DFT results

bare TiN(100) surface relative to an amorphous Si₃N₄ surface with NH₂ and NH densities of 4.3 and 4.3 nm⁻², initial uptake of tricarbonyl(trimethylenemethane)ruthenium after the inhibitor acetic acid (100 Pa; a layer with a one-molecule gap in each cell wherever it stays), precursor supplied at 10 Pa / transition-state theory on r2SCAN+rVV10 (no better than guessing on published processes) (remark: this method missed its lab check on sticking probabilities; first steps on ideal surfaces, not a film's selectivity; one patch of a glass that a learned potential made; the limits are for a further step that takes 1 s or no time; the slab has a lower form; this approach missed its lab check on selectivity; uptake on Si3N4 may be too low; uptake on TiN(100) is rough) / lower-bound estimate of the decadic logarithm of the uptake-rate ratio of TiN(100) to Si₃N₄ at 150 °C: -0.6 / lower-bound estimate of the decadic logarithm of the uptake-rate ratio of TiN(100) to Si₃N₄ at 250 °C: -0.5 / lower-bound estimate of the decadic logarithm of the uptake-rate ratio of TiN(100) to Si₃N₄ at 350 °C: -0.4 / log10(r_TiN(100)/r_Si₃N₄) upper bound (150 °C): 13.6 / log10(r_TiN(100)/r_Si₃N₄) upper bound (250 °C): 11.0 / log10(r_TiN(100)/r_Si₃N₄) upper bound (350 °C): 9.3